Calculated properties

Formula	Case	Method	Remark	Result
a-InGaZnO₄ model prepared by cooling at 3 K/ps	metal with a share of the trapped electrons at interstitial H (charge -1; with two electrons trapped on metals)	LAK on r2SCAN geometries	such values missed their lab check; a learned potential made the glass; some sites may ionize in a larger cell; most sites include a lasting rearrangement of the glass; most sites are probably less stable than at charge +1	mean absolute ⁶⁷Zn NQCC (C_Q) across 6 sites where that atom is Zn 24.3 MHz; ⁶⁷Zn C_Q magnitude (min of 6 Zn sites) 8.5 MHz; max abs(C_Q) of ⁶⁷Zn over 6 sites where the atom is Zn 48.2 MHz; standard deviation (1σ) of the magnitude of the ⁶⁷Zn quadrupolar coupling constant C_Q over 6 Zn sites 13.1 MHz; ⁷¹Ga QCC magnitude (C_Q), avg. of 11 sites where the metal is Ga 21.5 MHz; ⁷¹Ga nuclear quadrupole coupling constant C_Q (smallest absolute value, 11 sites with Ga in that position) 8.0 MHz
amorphous In-Zn oxide (In:Zn = 2:1)	nearest metal to an H on metal at an O vacancy holding two H (charge 0)	LAK on r2SCAN geometries	such values missed their lab check; a learned potential made the glass; some sites include a lasting rearrangement of the glass	mean absolute ⁶⁷Zn NQCC (C_Q) across 4 sites where that atom is Zn 24.6 MHz; ⁶⁷Zn C_Q magnitude (min of 4 Zn sites) 16.5 MHz; max abs(C_Q) of ⁶⁷Zn over 4 sites where the atom is Zn 31.7 MHz; standard deviation (1σ) of the magnitude of the ⁶⁷Zn quadrupolar coupling constant C_Q over 4 Zn sites 7.2 MHz
amorphous Ga-Zn oxide (Ga:Zn = 1:2)	metal with a share of the trapped electrons at interstitial H (charge -1; with two electrons trapped on metals)	DFT-r2SCAN	such values missed their lab check; a learned potential made the glass; some sites may ionize in a larger cell; most sites include a lasting rearrangement of the glass; most sites are probably less stable than at charge +1	mean absolute ⁶⁷Zn NQCC (C_Q) across 38 sites where that atom is Zn 25.8 MHz; ⁶⁷Zn C_Q magnitude (min of 38 Zn sites) 13.3 MHz; max abs(C_Q) of ⁶⁷Zn over 38 sites where the atom is Zn 47.6 MHz; standard deviation (1σ) of the magnitude of the ⁶⁷Zn quadrupolar coupling constant C_Q over 38 Zn sites 9.0 MHz; ⟨abs(C_Q)⟩ of ⁶⁷Zn over 7 sites bonded to 2 O 41.5 MHz; ⟨abs(C_Q)⟩ of ⁶⁷Zn over 30 sites bonded to 3 O 22.5 MHz
non-crystalline In–Ga–Zn oxide with [In]:[Ga]:[Zn] = 2:1:2	metal with a share of the trapped electrons at an O vacancy (charge 0)	DFT-r2SCAN	such values missed their lab check; a learned potential made the glass; some sites may ionize in a larger cell; some sites include a lasting rearrangement of the glass	mean absolute ⁶⁷Zn NQCC (C_Q) across 12 sites where that atom is Zn 25.7 MHz; ⁶⁷Zn C_Q magnitude (min of 12 Zn sites) 10.8 MHz; max abs(C_Q) of ⁶⁷Zn over 12 sites where the atom is Zn 49.0 MHz; standard deviation (1σ) of the magnitude of the ⁶⁷Zn quadrupolar coupling constant C_Q over 12 Zn sites 12.0 MHz; ⁷¹Ga QCC magnitude (C_Q), avg. of 16 sites where the metal is Ga 18.7 MHz; ⁷¹Ga nuclear quadrupole coupling constant C_Q (smallest absolute value, 16 sites with Ga in that position) 10.3 MHz
amorphous In-Ga-Zn oxide (In:Ga:Zn = 1:2:1)	metal with a share of the trapped electrons at interstitial H (charge -1; with two electrons trapped on metals)	LAK on r2SCAN geometries	such values missed their lab check; a learned potential made the glass; some sites may ionize in a larger cell; some sites include a lasting rearrangement of the glass; most sites are probably less stable than at charge +1	mean absolute ⁶⁷Zn NQCC (C_Q) across 10 sites where that atom is Zn 23.8 MHz; ⁶⁷Zn C_Q magnitude (min of 10 Zn sites) 14.2 MHz; max abs(C_Q) of ⁶⁷Zn over 10 sites where the atom is Zn 36.0 MHz; standard deviation (1σ) of the magnitude of the ⁶⁷Zn quadrupolar coupling constant C_Q over 10 Zn sites 7.8 MHz
amorphous In-Ga-Zn oxide (In:Ga:Zn = 2:3:1)	nearest metal to an H on metal at an O vacancy holding one H (charge -1; with two electrons trapped on metals)	HSE06 on r2SCAN geometries	such values missed their lab check; a learned potential made the glass; some sites may ionize in a larger cell; some sites include a lasting rearrangement of the glass; most sites are probably less stable than at charge +1	mean absolute ⁶⁷Zn NQCC (C_Q) across 4 sites where that atom is Zn 30.9 MHz; ⁶⁷Zn C_Q magnitude (min of 4 Zn sites) 18.1 MHz; max abs(C_Q) of ⁶⁷Zn over 4 sites where the atom is Zn 49.1 MHz; standard deviation (1σ) of the magnitude of the ⁶⁷Zn quadrupolar coupling constant C_Q over 4 Zn sites 15.3 MHz